With PBEsol, we obtain for La4AsPTe2 (Pmm2, orthorhombic) ((001) in-plane biaxial strain of -2%) a density of states N(E) averaged over approximately EF ± 0.2 eV of 0.342 states/eV per atom, an E_strain of 9.449 meV/atom and a ⟨σ∥⟩ (tension positive) of -2.628 GPa.
With PBEsol, we obtain for Cu3AlTe4 (I-42m) (+2% uniaxial strain along [001]) a density of states N(E) averaged over approximately EF ± 0.2 eV of 0.575 states/eV per atom, an E_strain of 0.674 meV/atom and a uniaxial normal stress (compression negative) of 0.488 GPa.
Calculations on the titanium tantalum thallium carbide Ti3TaTl2C2 (P3m1, trigonal) (at p = 3 GPa) with optB86b-vdW yield a density of states N(E) averaged over approximately EF ± 0.2 eV of 0.378 states/eV per atom.
Calculations on the Ti-Pd compound Ti3Pd5 (P4/mmm, tetragonal) (at p = 20 GPa) with vdW-DF3-opt1 yield a density of states N(E) averaged over approximately EF ± 0.2 eV of 0.621 states/eV per atom.
Calculations on the iron gallium nitride Fe6Ga2N (P4/mmm, tetragonal) with LDA yield a density of states N(E) averaged over approximately EF ± 0.2 eV of 0.816 states/eV per atom, a spin polarization around the Fermi energy of -38.14 % and a maximum site-projected spin moment of 2.010 Bohr magnetons.
With BEEF-vdW, we obtain for TaS2 (tantalum disulfide) (R-3m, rhombohedral) (uniaxial strain ∥ [11-20]: -3%) a density of states N(E) averaged over approximately EF ± 0.2 eV of 0.505 states/eV per atom, a Fermi-surface average of vF of 5.155 10⁵ m/s, an E_strain of 8.923 meV/atom and a uniaxial normal stress (compression negative) of -4.547 GPa.
With HSE06, we obtain for SbTe (Fm-3m, cubic) a density of states N(E) averaged over approximately EF ± 0.2 eV of 0.594 states/eV per atom and a Fermi-surface average of vF of 14.57 10⁵ m/s.
With PBEsol, we obtain for the Mo-Ni compound Mo7Ni3 (C2/m, monoclinic) a density of states N(E) averaged over approximately EF ± 0.2 eV of 0.787 states/eV per atom.
With HSE06, we obtain for Ge7C (Pmm2, orthorhombic) a density of states N(E) averaged over approximately EF ± 0.2 eV of 0.016 states/eV per atom.
With rMS-RPBEl, we obtain for the Ag-In compound Ag7In (Fmmm, orthorhombic) a density of states N(E) averaged over approximately EF ± 0.2 eV of 0.282 states/eV per atom.
Calculations on Rh5Fe (P4/mmm) (at 5 GPa) with r2SCAN (remark: not the ground state) yield a density of states N(E) averaged over approximately EF ± 0.2 eV of 1.182 states/eV per atom, a spin polarization around the Fermi energy of -0.88 % and a maximum site-projected spin moment of 2.997 Bohr magnetons.
With WC, we obtain for HfTi3Bi2P2 (P3m1) a density of states N(E) averaged over approximately EF ± 0.2 eV of 0.383 states/eV per atom.
With r2SCAN, we obtain for the Ru-Al compound Ru7Al3 (C2/m, monoclinic) (at p = 8 GPa) a density of states N(E) averaged over approximately EF ± 0.2 eV of 0.686 states/eV per atom.
With mBEEF, we obtain for WCsSO6 (P312, trigonal) a density of states N(E) averaged over approximately EF ± 0.2 eV of 0.229 states/eV per atom.
Calculations on the Os-Rh-Pt-Ni compound OsRhPtNi (Pmmm, orthorhombic) ((010) in-plane biaxial strain of +3.6%) with r2SCAN yield a density of states N(E) averaged over approximately EF ± 0.2 eV of 1.548 states/eV per atom, a Fermi-surface average of vF of 2.851 10⁵ m/s, an E_strain of 44.07 meV/atom and a ⟨σ∥⟩ (tension positive) of 13.38 GPa.
With PBEsol, we obtain for the Ba-Au-In-Ga compound Ba2Au3In4Ga (P-4m2, tetragonal) a density of states N(E) averaged over approximately EF ± 0.2 eV of 0.531 states/eV per atom.